Computed values

Crystal, System, Theory, Remark, Bader charge of O with the core hole (hole charge included) [e], Adsorbate Bader electron gain in the core-hole state (overstates charge transfer)
α-cristobalite SiO2(101) surface with 4.9 single silanol groups per nm², "O atom (in C2H7O2Si; bonded to H and O; accepting an H bond from O, donating an H bond to O) of the adsorbed product of the step O-SiMe2(NMe2)* + H2O2 → O-SiMe2(OOH)* + HNMe2 (earlier: SiMe2(NMe2)2 binds at O-H and loses NMe2 as HNMe2), coverage 0.61 per nm²", r²SCAN on r²SCAN+rVV10 geometries, "the product may have lower forms; less sure, as electrons probably drifted into a level that the hole pulls down", -0.47, 0.11